At the r²SCAN ΔSCF level, interstitial Cu in alpha-Al2O3 (space group R-3c) (charge +1, atom: Al with 6 O at 1.85 to 2.00 Å and 1 Cu at 2.18 Å, 2.2 Å from the defect) (remark: such values missed their lab check, which had only other elements) shows a core-level Al 2p binding-energy shift (relative to the perfect crystal) of 0.45 eV, an initial-state part of the Al 2p shift (relative to the perfect crystal) of 0.64 eV and a final-state (screening) part of the Al 2p shift (relative to the perfect crystal) of -0.19 eV.